r²SCAN run on Ca2Ru3O8 in C2/m, (110) slab, 14.9 Å thick finished: mean density of states in a window of roughly ±0.2 eV centred on EF = 0.265 states/eV per atom, maximum site-projected spin moment = 1.250 μ_B
r2SCAN+D3(BJ)-ATM+SOC run on V2Ru in P-3m1 finished: mean density of states in a window of roughly ±0.2 eV centred on EF = 0.511 states/eV per atom
HSE06 run on Mg3RhPt2 in P-3m1, (10-10) slab, 3.8 Å thick (remark: doubtful) finished: mean density of states in a window of roughly ±0.2 eV centred on EF = 0.361 states/eV per atom
HSE06 run on W5Mo4 in C2/m, (100) slab, 18.9 Å thick finished: mean density of states in a window of roughly ±0.2 eV centred on EF = 0.628 states/eV per atom
N12 run on Ru3Rh2CoAl6 in Immm, (001) slab, 6.3 Å thick finished: mean density of states in a window of roughly ±0.2 eV centred on EF = 0.641 states/eV per atom
TM run on Ga in Cmcm, (010) slab, 12.0 Å thick finished: mean density of states in a window of roughly ±0.2 eV centred on EF = 0.432 states/eV per atom
HSE06+D3(BJ) run on Hf2VS4Te2 in C2/m, sheet, 1 layer thick (remark: doubtful) finished: mean density of states in a window of roughly ±0.2 eV centred on EF = 0.160 states/eV per atom
r2SCAN+D3(BJ) run on Zr4AuIn3 in P4/mmm, (110) slab, 4.4 Å thick finished: mean density of states in a window of roughly ±0.2 eV centred on EF = 1.659 states/eV per atom
PBEsol+SOC run on Ni4Zn in R-3m, (10-11) slab, 4.3 Å thick finished: mean density of states in a window of roughly ±0.2 eV centred on EF = 1.673 states/eV per atom, maximum site-projected spin moment = 0.762 μ_B, highest atom-resolved orbital moment mL in absolute value = 0.090 μ_B
r²SCAN run on paramontroseite VO2 in Pnma, (100) surface, 4.6 Å film finished: mean density of states in a window of roughly ±0.2 eV centred on EF = 0.271 states/eV per atom, degree of spin polarisation around EF = 100 %, maximum site-projected spin moment = 0.907 μ_B
HSE06 run on TiV3 in Cmcm, (001) slab, 10.5 Å thick finished: mean density of states in a window of roughly ±0.2 eV centred on EF = 0.939 states/eV per atom
MS1 run on CsVS2 in C2/c, (100) surface, 10.2 Å film finished: mean density of states in a window of roughly ±0.2 eV centred on EF = 0.267 states/eV per atom, maximum site-projected spin moment = 1.109 μ_B